reaction Ti(N(CH3)2)2Cl2* → Ti(N(CH3)2)2Cl* + Cl* on Al-terminated Al3Ti(110) precovered with 2.9 CH3CH(CH2)CH3 per nm², slab area 1.4 × 10⁻¹⁴ cm² per cell by harmonic transition-state theory on RPBE//rev-vdW-DF2 (remark: the layer rearranges into a higher form than its reference, and a lower one may exist; the barrier may be too high, as the path starts above the reactants' lowest state; the search may have missed a lower arrangement of the layer; may be too fast, as any rise to the separated fragments isn't counted; the reactant is unbound in this method, so this means little) => log10 of the forward rate constant in s⁻¹ (200 °C) 11.3, log10 of the forward rate constant in s⁻¹ (300 °C) 11.8, log10 of the forward rate constant in s⁻¹ (400 °C) 12.2
rhombohedral LaAlO3 [R-3c], F on O's site next to N on O's site, charge 0, atom: F with 2 Al at 1.96 to 2.08 Å and 4 La at 2.60 to 2.87 Å, part of the defect by HSE06 ΔSCF on r2SCAN geometries (remark: such values missed their lab check, which had only other elements) => core-level F 1s binding-energy shift (relative to F on O's site at charge +1) -0.26 eV
protolytic elimination of HCl from Mo(OH)2Cl2 + H2O to form Mo(OH)3Cl in the gas phase by ωB97M-V//ωB97X-D3(BJ) (remark: this method missed its lab check on transition metals' reaction enthalpies) => reaction enthalpy at 298 K 24.2 kJ/mol, Gibbs energy of reaction at 100 °C and 1 bar 30.3 kJ/mol, Gibbs energy of reaction at 200 °C and 1 bar 31.6 kJ/mol, Gibbs energy of reaction at 300 °C and 1 bar 32.8 kJ/mol, Gibbs energy of reaction at 400 °C and 1 bar 33.8 kJ/mol
unsupported 6-cation-layer slab model of the brookite TiO2 (111) surface, Miller indices referred to a 9.2 × 5.4 × 5.1 Å cell, clean surface by one-shot HSE06 on r2SCAN+rVV10 orbitals and geometries (remark: this method missed its lab check; the k-mesh can miss a band edge) => ionisation energy (from the bulk band edge, mean of both faces) 8.29 eV
adsorbate-free Cu(111), O atom (in C4CoO4; bonded to C; O-C 1.14 Å; one of 2 alike) of reacted Co2(CO)8 (split into 2 × C4CoO4 (on Cu)), θ = 1.14 nm⁻² by r2SCAN+rVV10 (remark: other products may be lower) => height above the adsorbate-free surface's top heavy atom 5.1 Å
niobium trialuminide (NbAl3) [I4/mmm], Mn at the Al position (Mn_Al), lowest-energy inequivalent site, rich limits bounded by the elemental phases or spontaneous vacancy formation, competing compounds not considered by PBEsol on r2SCAN geometries (remark: not checked against measurements) => solution energy (Nb-rich, Mn from bulk Mn) 0.62 eV, solution energy (Al-rich, Mn from bulk Mn) 1.19 eV
MgSiO3 in the amorphous state, reaction Si-O + H2 → Si-H + H-O of one molecule with one Si-O bond, one typical bond, r(Si–O) = 1.73 Å, CN(attacked Si) = 4 O, CN(leaving O) = 2 Si + 1 Mg, θ at O = 94°, 158° relative to the bond by transition-state theory on r2SCAN+rVV10 (remark: not checked against measurements; a learned potential made the glass; other bonds change too; rough, as the saddle's unstable mode wasn't resolved; a higher saddle may lie on the way; no tunnelling or back reaction) => log10 of the prefactor in s⁻¹ (including the zero-point term, 25 °C) 13.8, log10 of the prefactor in s⁻¹ (including the zero-point term, 400 °C) 13.5, log10 of the prefactor in s⁻¹ (including the zero-point term, 900 °C) 13.3
Si(111), with one OH on each top Si atom, ordered monolayer of the silanetriol C10H7F17O3Si (O-H* + R-Si(OH)3 → O-Si(OH)2R* + H2O, R = 1H,1H,2H,2H-perfluorodecyl), 2.23 molecules per nm², 2 per cell by optB88-vdW on rev-vdW-DF2 geometries (remark: not checked against measurements; the silanes aren't cross-linked) => reaction energy per molecule (from the uncoated surface and the gas, negative if favourable) -2.16 eV
trimolybdenum silicide (Mo3Si) [Pm-3n], free-standing 0.92 nm thick (100) film, 7 atomic layers thick, with two Mo/Si-terminated surfaces by PBEsol on rescaled r2SCAN geometries => density of states at the Fermi level 0.711 states/(eV atom)
the gas-phase ligand exchange ReCl5 + Al(CH3)3 → Re(CH3)Cl4 + Al(CH3)2Cl by transition-state theory with Eckart tunneling on PBE0-D3(BJ)//ωB97X-D3(BJ) (remark: not checked against measurements; in ωB97M-V at 300 °C it's limited by collisions, so only an upper bound; a far lower saddle may exist; overstated, as the saddle lies below the reactants; a second search found a slower path, over a saddle; strong spin-orbit coupling is left out) => log10 of the rate constant in cm³ molecule⁻¹ s⁻¹ (100 °C, high-pressure limit) -9.5, log10 of the rate constant in cm³ molecule⁻¹ s⁻¹ (200 °C, high-pressure limit) -9.5, log10 of the rate constant in cm³ molecule⁻¹ s⁻¹ (300 °C, high-pressure limit) -9.6, log10 of the rate constant in cm³ molecule⁻¹ s⁻¹ (400 °C, high-pressure limit) -10.0
corundum (alumina), C-Y pair (C_O–Y_Al), charge -1, spin 1/2, about C1 symmetry, nucleus: Y with 5 O at 2.07 to 2.29 Å and 1 C at 2.20 Å, part of the defect, 2.2 Å from the atom with the most spin by HSE => net spin on the atom (in its Voronoi cell) 0.071 electrons, net s spin on the atom (in its PAW sphere) 0.017 electrons, net p spin on the atom (in its PAW sphere) 0.067 electrons, net d spin on the atom (in its PAW sphere) 0.071 electrons, net f spin on the atom (in its PAW sphere) 0.014 electrons
Si–O bond-breaking reaction of the HF2⁻ anion with the zirconium silicate cluster SiF3-OZr(OH)3 in water, 3 extra explicit H2O, [etchant] = 1 M, associative pathway by ωB97M-V/C-PCM//B3LYP-D4 (remark: this method missed its lab check; the metal has fewer neighbors than in many solids, so may react far more easily than its film; the metal may hold too few waters; forms with a further bridge, which can be much lower, were left out) => Gibbs energy barrier at 25 °C (largest rise from the reactants or any minimum reached first) 51.2 kJ/mol, log10 of the Eyring rate per bond in s⁻¹ (25 °C, 1 mol/L of etchant) 3.8
Ru(acac)2(CO)2 adsorbed on Ru(0001) precovered with 12.6 Si per nm², 1.59 nm² cell, acac: acetylacetonate by rev-vdW-DF2 (remark: the surface itself rearranges; an adsorbed state may be short-lived; the layer has a lower arrangement that the search missed; the search may have missed a lower arrangement of the layer) => shortest bond from adsorbate C to surface Si 1.95 Å, shortest bond from adsorbate O to surface Si 1.71 Å
fluorine-assisted abstraction BH3* + F* → BH2* + HF* on Ir(211) precovered with 12.8 F per nm², slab area 1.09 × 10⁻¹⁴ cm² per cell by rev-vdW-DF2 (remark: this method missed its lab check on clean surfaces' barriers; the layer rearranges into a higher form than its reference, and a lower one may exist; it binds differently on the clean surface; the clean surface's value is doubtful) => energy of the transition state less that on the clean surface, both relative to the gas 1.73 eV
monoclinic gallium oxide, Se at the O position (Se_O), at the O site with 3 Ga neighbors (average distance 1.91 Å), spin moment 0 μB in the +4 charge state and 1 μB in the +3 charge state, with the +4 charge state in a metastable structure by HSE06 + one-dimensional multiphonon theory (remark: it has rearranged away from the named sites; one charge is never the lowest (negative U); an unsure charge correction; the carrier changes its orbital on the way; from an extrapolated curve; depends on where the coupling is taken; such values missed their lab check badly, and real capture can be far faster) => direct multiphonon capture cross-section at 300 K (electron capture at charge +4) 4.1e-14 cm², direct multiphonon capture cross-section at 150 K (electron capture at charge +4) 6.5e-14 cm², direct multiphonon capture cross-section at 450 K (electron capture at charge +4) 3.5e-14 cm², direct multiphonon capture coefficient at 300 K (electron capture at charge +4) 9.3e-07 cm³/s, activation energy of the capture cross-section near 300 K (electron capture at charge +4) -0.01 eV
silicon carbide (SiC) [F-43m], isotropic in-plane tensile strain, (111) orientation, out-of-plane lattice spacing optimized by r²SCAN => distance between the Si-C neighbours that the load stretches most (at 0% biaxial strain) 1.886 Å, distance between the Si-C neighbours that the load stretches most (at 0.8% biaxial strain) 1.898 Å, distance between the Si-C neighbours that the load stretches most (at 2% biaxial strain) 1.915 Å, distance between the Si-C neighbours that the load stretches most (at 4% biaxial strain) 1.946 Å, distance between the Si-C neighbours that the load stretches most (at 6% biaxial strain) 1.978 Å, distance between the Si-C neighbours that the load stretches most (at 8% biaxial strain) 2.011 Å